Fe5Rh in C2/m, (100) surface, 12.9 Å film by HSE06 -> magnetic moment 2.66 Bohr magnetons per atom
Ti3W3Al2C4 in P3m1, Mo substituting for Ti (site 3 of 3), 16.7% Mo by r2SCAN+SOC -> mean density of states in a window of roughly ±0.4 eV centred on E_F 0.474 states/eV per atom
ordered Li2MgSnSe0.5S3.5 in P1 by PBE0 (remark: doubtful: it includes the strain energy of another functional's geometry) -> alloy formation enthalpy from the Pc parent compounds Li2MgSnS4 and Li2MgSnSe4 0.630 meV/atom
MoCrAs3P in Cm by rMS-RPBEl (remark: doubtful: it includes the strain energy of another functional's geometry) -> alloy formation enthalpy from the Cm parent compounds MoCrAs4 and MoCrP4 -7.572 meV/atom
TiMo2NbC4(0 1 0) slab in C2/m, film 6.1 angstroms in thickness by HSE06 -> computed band gap 0.00 eV
Sr4Mg3Al in P4/mmm, neutral Sr vacancy (8-fold site), 32 atoms/cell by HSE06 -> mean density of states in a window of roughly ±0.4 eV centred on E_F 0.694 states/eV per atom
rock-salt zinc oxide in Fm-3m, substitutional Se on the O site, sublattice concentration 1/27 by SevenNet-l3i5 (machine-learned potential) -> energy of substitution 3.82 eV
Ti5MnIr6 in Immm, substitutional Pd on the Ir site (13-fold site), sublattice concentration 1/12 by vdW-DF-cx (remark: doubtful: it includes the strain energy of another functional's geometry) -> energy of substitution 0.69 eV
Ti3GeN in Cmcm, neutral N vacancy, 30-atom host supercell, chemical potentials taken from the elemental phases by MACE-MPA-0 (machine-learned potential) -> formation energy E_f 4.17 eV
WPt2(0 0 1) slab in Cmcm, film 6.8 angstroms in thickness by r2SCAN+SOC -> mean density of states in a window of roughly ±0.2 eV centred on E_F 0.501 states/eV per atom
Sc3RhAu2(1 0 1) slab in P4/mmm, film 9.4 angstroms in thickness by HSE12s+SOC -> vacuum work function 3.53 eV
hcp ruthenium, substitutional Ag impurity, x_Ag = 6.25% by LDA -> mean density of states in a window of roughly ±0.4 eV centred on E_F 0.933 states/eV per atom
CoIn2Cu2 in Fmmm by TM -> magnetic moment 0.30 Bohr magnetons per atom
ErTl in Pm-3m, (110) surface, 5.3 Å film by PBEsol -> spin polarization near the Fermi level -84.28 %, maximum local spin moment 2.355 μB
HfPtNi4 in F-43m, neutral Hf vacancy, 24 atoms/cell by r²SCAN (remark: doubtful) -> mean density of states in a window of roughly ±0.4 eV centred on E_F 1.296 states/eV per atom
LaYZn2In2 in P-3m1 by HSE06 (remark: doubtful: it includes the strain energy of another functional's geometry) -> ΔE_f -0.57 eV/atom
Zr5Si4 in P63/mcm, substitutional As on the Si site (13-fold site), sublattice concentration 1/16 by r²SCAN -> energy of substitution -0.89 eV
AcLaS4 in Cm by HSE06 -> length of lattice vector a 8.216 Å, b-axis length 5.147 Å, lattice constant c 7.757 Å, density ρ 5.056 g/cc, mean NN distance 2.627 Å, cell angle beta (conventional cell) 98.29 °
Ca3Cu2Mn2As4 in P-3m1, neutral As vacancy (4-fold site), 33 atoms/cell by PBEsol+DMFT -> max. long-lived d moment (PM state) 3.963 μB, largest instantaneous d-shell magnetic moment 4.045 μB
Zr2N2Se(10-11) slab in P63/mmc, film 12.2 angstroms in thickness by LDA -> conduction band minimum below the vacuum level 4.92 eV
Ba4Ca5Se3Te6 in C2 by PET-MAD-S 1.6 (machine-learned potential) -> bulk modulus B 38 GPa
SrCuCrAs2(1 0 0) slab in I-4m2, film 6.0 angstroms in thickness by r²SCAN -> mean density of states in a window of roughly ±0.2 eV centred on E_F 0.374 states/eV per atom, spin polarization near the Fermi level 89.55 %, maximum local spin moment 3.326 μB
1T-hafnium diselenide, substitutional Mo on the Hf site, sublattice concentration 1/9 by EV93 (remark: doubtful: the moment doesn't fit the electron count, so bands are partly filled on this k-mesh) -> computed HOMO-LUMO energy gap ΔE_HL 0.000 eV
CaAuBi2 in I4/mmm by PET-OMAD-S (machine-learned potential) -> bulk modulus B 53 GPa
Y2PtIn(1 1 0) slab in P4/mmm, film 7.5 angstroms in thickness by r²SCAN (remark: doubtful) -> mean density of states in a window of roughly ±0.2 eV centred on E_F 0.904 states/eV per atom
LaAu2AgAl2(10-10) slab in P-3m1, film 11.5 angstroms in thickness by PET-OMAD-S (machine-learned potential) -> surface energy 1.29 J m⁻²
ordered Sn0.5Si0.5O2 in Pc by LAK (remark: doubtful: it includes the strain energy of another functional's geometry) -> ΔE_f -2.29 eV/atom
Ga4Al2AsSb5(1 0 0) slab in C2, film 12.8 angstroms in thickness by HSE12s -> computed lowest direct bandgap 1.156 eV
YRhAl4Ge2 in R-3m by HSE06 -> mean density of states in a window of roughly ±0.4 eV centred on E_F 0.204 states/eV per atom
ordered NpAs0.75P0.25 in Im-3m by MACE-MPA-0 (machine-learned potential) -> bulk modulus B 99 GPa
Cs2CaZn2Se2S2 in C2/m by r²SCAN -> bulk modulus B 28 GPa
BaO3(0 1 0) slab in Aea2, film 3.6 angstroms in thickness by HSE06 -> computed band gap 3.77 eV